{"compound": "Ca2K2PAs", "space_group": "P4mm", "method": "DFT (LDA)", "enthalpy of formation [eV atom⁻¹]": -0.87}